- Hf2Ga in I4/mmm: BLYP N(E) within ~0.2 eV of E_F 0.464 states/eV per atom, mean Fermi velocity ⟨v_F⟩ 5.083 10⁵ m/s
- TiPt2S3Se3 in Cm: HSE06+D3(BJ) enthalpy of formation -0.76 eV atom⁻¹
- Ca4La3YZn4 in Cm: optB88-vdW N(E) within ~0.4 eV of E_F 0.969 states/eV per atom
- TiSiC2 in P3m1, under 6 GPa pressure: hybrid DFT (HSE06) calculated E_g 1.68 eV
- W2IrRh in I4/mmm: HSE12s calculated E_g 0.00 eV
- CuCoP in P4/nmm: PBEsol+SOC net magnetic moment μ 0.00 μB/atom
- Hf2TiS5Se in Cm, [100] axis strained uniaxially by +3%: HSE06+D3(BJ) calculated E_g 1.07 eV
- CaFe2Al3 in P4/mmm: HISS polycrystalline transverse sound velocity 3.788 km/s, Θ_D (elastic) 485.7 K
- CrSi2-type tantalum digermanide, under 15 GPa pressure: DFT (r2SCAN) a-axis lattice constant 4.824 Å, unit-cell edge length c 6.620 Å, density 12.18 g/cc, avg. NN distance r_NN 2.602 Å, minimum first-shell distance around Ge 2.594 Å, d_max from Ge to its first coordination shell 2.815 Å; vs measured: TaGe2 (CrSi2 type, P6222) at ambient pressure: a = 4.958, c = 6.751 Å, density = 11.392 g/cm³ (X-ray density)
- AgTlS in P-6m2: N12 softest optical mode frequency at q = 0 (negative if unstable) 47.51 cm^-1
- Au3AlGa2O6 in C2/m: HISS calculated E_g 2.12 eV
- K3ClBr2 in P-3m1, under 2 GPa pressure: DFT (r2SCAN) softest optical mode frequency at q = 0 (negative if unstable) 71.05 cm^-1, mean electronic dielectric constant ε_∞ 2.491, directionally averaged long-wavelength refractive index 1.578, birefringence (n_e − n_o) -0.002
- Zr2AgIn in Cmmm: HSE03 calculated E_g 0.00 eV
- Ca5MgSSe5 in Cm: N12 cell volume per atom 23.9 Å³/atom
- Ba2Br5 in Ibam, (001) in-plane biaxial strain of -2.25%, no out-of-plane cell relaxation: rev-vdW-DF2 N(E) within ~0.4 eV of E_F 0.269 states/eV per atom, strain-induced change in total energy 7.140 meV/atom, mean biaxial stress (tension positive) -1.623 GPa
- PdPbF6 in R-3, +1% isotropic strain within the (0001) plane: DFT (r2SCAN) (remark: doubtful: two programs disagree under PBEsol) cell volume per atom 15.6 Å³/atom
- InAlMo2O8 in P-3m1, +0.5% isotropic strain within the (0001) plane: TPSS cell volume per atom 16.7 Å³/atom
- InAl3P2Sb2 in P-4m2: PET-OMat-S (machine-learned potential) elastic tensor component C44 41.43 GPa, Poisson's ratio (Voigt–Reuss–Hill average) 0.266, empirical Vickers hardness estimate 4.828 GPa, isotropic aggregate V_P 5.073 km/s, polycrystalline transverse sound velocity 2.863 km/s, Θ_D (elastic) 317.3 K
- GeSb2Se4 in R-3m, under 1.5 GPa pressure: r2SCAN+rVV10 cell volume per atom 24.8 Å³/atom
- SrCaZnAs2 in Cmc2_1: DFT (PBEsol) (remark: doubtful) mean electronic dielectric constant ε_∞ 11.00, directionally averaged long-wavelength refractive index 3.317
- In2BNP2 in Cm: DFT (PBEsol) enthalpy of formation -0.09 eV atom⁻¹
- CsKCdO2 in C2/m: WC calculated lowest direct band-gap energy E_dir 1.262 eV
- ordered Hf1.75Ti0.25N in Imm2: DFT (PBEsol) cell volume per atom 14.7 Å³/atom
- CaRu2GeAs in I4mm: r2SCAN+SOC N(E) within ~0.2 eV of E_F 0.515 states/eV per atom